According to r²SCAN with semicore states, an In atom (bonded to 5 O at 2.08 to 2.28 Å) in amorphous mixed oxide of indium, gallium and zinc in the atomic proportions 4:1:1 (quenched structure 1, no defects) (remark: such values missed their lab check, which had only other elements; a learned potential made the glass) has a nuclear quadrupole interaction constant C_Q(¹¹⁵In) of -170 MHz.
At the DD-PBE0 on HSE06 geometries level, a Cr-for-Zn substitution (Cr_Zn) in OZn (charge +2, spin 1, about C3v symmetry, nucleus: Cr with 4 O at 1.78 to 1.79 Å, part of the defect and with the most spin) shows an integrated spin magnetization in the atom's Voronoi volume of 1.878 electrons.
According to B2GP-PLYP-D3(BJ)//ωB97X-D3(BJ), the gas-phase dissociation ZnMe(tBu) → ZnMe + tBu (remark: not checked against measurements) has a bond dissociation energy (BDE) at 0 K of 2.53 eV.
According to ωB97M-V//r²SCAN+rVV10, the reaction Mn* + 2 Cl* + pyridine(g) → Mn vacancy + MnCl2(py)(g) (py = pyridine) at a top Mn atom (originally bonded to 5 Cl) on (10-14) MnCl2 surface (periodic surface cell, 1.58 nm² in area) (remark: not checked against measurements) has an overall ΔE per removed atom of 1.78 eV.
According to LC-ωPBE-D3(BJ)/SMD//B3LYP-D4 with no outer waters, the reaction [WO2(OH)2(H2O)2] + H3PO4 ⇌ [WO2(H2PO4)(OH)(H2O)2] + H2O in aqueous solution (ligand, in any protonation state: phosphate) (remark: not checked against measurements, and ωB97M-V/SMD's mean absolute error on binding constants is 8.1 log units) has a common logarithm of the reaction equilibrium constant at 25 °C of 3.4.
According to harmonic transition-state theory on RPBE//rev-vdW-DF2, the reaction Al(C2H5)2(EtCp)* → Al(C2H5)2* + (EtCp)* on Al/Ir-terminated IrAl(110) has a log10 k_f(200 °C) in s⁻¹ of 6.3, a log10 k_f(300 °C) in s⁻¹ of 7.5, a log10 k_f(400 °C) in s⁻¹ of 8.4, a log10 k_b (s⁻¹ per site, unit coverages) at 300 °C of 4.4 and a log10 of the reaction probability per incident gas molecule at 300 °C of -6.1.
At the DFT-PBEsol level, amorphous Ta54Si36C10 (a-Ta54Si36C10) (liquid-quenched) (remark: a learned potential made the glass) shows a shortest d(C–C) of 2.51 Å, a smallest distance between carbon and silicon atoms of 1.89 Å, a smallest distance between carbon and tantalum atoms of 2.03 Å, a shortest d(Si–Si) of 2.29 Å, a smallest distance between silicon and tantalum atoms of 2.40 Å and a shortest d(Ta–Ta) of 2.62 Å.
According to ωB97M-V/SMD//B3LYP-D4, the aqueous etch step in which acetic acid breaks the W-O bond of the WO3 model cluster WO2(OH)-OWO2OH (3 additional explicit waters, etchant concentration 1 mol/L, via initial coordination of the entering group to the metal) (remark: this method missed its lab check; no saddle was found, so a constrained structure stands in for it; includes the metal's uptake of water; the metal may hold too few waters; forms with a further bridge, which can be much lower, were left out) has a ΔG(TS3, W–O cleavage) vs. separated reactants at 25 °C of 19.5 kJ/mol.
At the r²SCAN+rVV10//rev-vdW-DF2 level, the reaction Ni(Cp)* → Ni(cyclo[CCHCHCHCH])* + H* on Ni-terminated δ-Ni2Si(100) (axes b < a < c) (remark: this method puts whole depositions too far uphill) shows a reaction energy relative to isolated adsorbed species, without coadsorbate interactions of 0.54 eV.
At the ωB97M-V/SMD//B3LYP-D4 level, the NH3-promoted aqueous-phase hydrolysis of the Ta-O linkage in the TaO(OH)2-OTaO(OH)2 cluster representing Ta2O5 (hydrolysis reaction, 3 additional explicit waters, etchant concentration 1 mol/L) (remark: this method missed its lab check; in ωB97M-V/SMD it lies below a neighboring minimum, so is no barrier from that side; includes the metal's uptake of water; the metal may hold too few waters; forms with a further bridge, which can be much lower, were left out) shows a Gibbs free energy of activation for Ta–O bond cleavage at 25 °C relative to the separated reactants of -29.4 kJ/mol.
At the LC-ωPBE-D3(BJ)/SMD//B3LYP-D4 with no outer waters and a literature proton hydration energy level, the protolytic equilibrium [MoO2(C6H5O2)(OH)(H2O)] ⇌ [MoO2(C6H4O2)(OH)(H2O)]⁻ + H⁺ in aqueous medium (ligand, in any protonation state: catecholate) (remark: the same calculation in ωB97M-V/SMD missed its lab check; the method's mean absolute error on like measurements is 4.1 log units) shows an acidity constant pK_a at 25 °C of 1.2.
At the r²SCAN on r²SCAN+rVV10 geometries level, one NO molecule in SiO2 (amorphous) (one amorphous cell, at its Si7O7 ring bottleneck, nearest atom 2.07 Å from the center in the gas-free matrix, minimum penetrant–matrix distance N–O 2.58 Å) (remark: not checked against measurements; a learned potential made the glass; the search can miss sites where the gas takes an electron or reacts) shows an overall permeation barrier along the optimal minimum-energy path (MEP) through the glass, referenced to the isolated gas species of 0.78 eV and a migration energy E_m (deepest site to the peak of the lowest-barrier path across the glass) of 0.90 eV.
At the RPBE//r²SCAN+rVV10 level, the etch step (*N)2(*NH)Si(OH) + HF(g) + HF(g) → (*N)2SiF(OH)···*NH2 + HF(g) (HF adding across the Si-N back bond (to *NH), with a second HF as the proton's relay) on (0001) face of beta-Si3N4 carrying 6.0 OH and 6.0 NH groups per square nanometer (simulation box with 1.50 nm² in-plane area) (remark: r2SCAN+rVV10 missed its lab check on barriers; a higher saddle may lie on the way; the surface is metastable, as it has a lower form) shows an activation energy E_a with respect to the adsorbed reactant state of 1.04 eV, a ΔE_TS vs. isolated reactants of 0.56 eV, an E_a,rev (from an intermediate) of 0.89 eV and a largest forward energy span between any two states of the reaction profile, including desorption of 1.40 eV.
At the non-spin-polarized r²SCAN+rVV10//rev-vdW-DF2 in VASP level, AlH2I dissociation into AlH2 and I on Al3Ti(110) (remark: the same calculation in rev-vdW-DF2 missed its lab check; these minima needn't be the lowest) shows a forward reaction barrier relative to the local minimum directly before the TS of 0.097 eV and a reverse activation barrier from the local minimum immediately after the transition state of 0.053 eV.
At the r²SCAN + T-matrix and Boltzmann transport level, a Te-for-Sb substitution (Te_Sb) in GaSb (defects of charge +1 at 1 × 10²⁰ cm⁻³, no scattering by free electrons or holes) (remark: this method missed its lab check on dopants that give free carriers) shows an average inverse relaxation time for phonon-defect scattering at 0.5 THz (mass term only) of 0.00013 ns⁻¹, an average inverse relaxation time for phonon-defect scattering at 1 THz (mass term only) of 0.0031 ns⁻¹, an average inverse relaxation time for phonon-defect scattering at 1.5 THz (mass term only) of 0.049 ns⁻¹, an average inverse relaxation time for phonon-defect scattering at 2 THz (mass term only) of 0.11 ns⁻¹ and an average inverse relaxation time for phonon-defect scattering at 3 THz (mass term only) of 0.029 ns⁻¹.
According to r²SCAN with HSE06 band edges + a hydrogenic model with r²SCAN's band mass, a Mg interstitial (Mg_i) in Ge (remark: an unsure finite-size correction; a lower state may be missing; spin-orbit coupling matters here, and is left out; too shallow, from the light mass at Γ; this method missed its lab check) has a (+2/+1) CTL above the VBM of 0.75 eV, a (+2/+1) CTL below the CBM of 0.01 eV, a (+1/0) CTL above the VBM of 0.76 eV and a (+1/0) CTL below the CBM of 0.00 eV.